First-principles data

Ca2SeBr2 [P-3m1, trigonal]
functional: diffusion Monte Carlo on cohesion (with LDA's fixed nodes)
atomisation energy per atom calculated with diffusion QMC: 4.25 eV atom⁻¹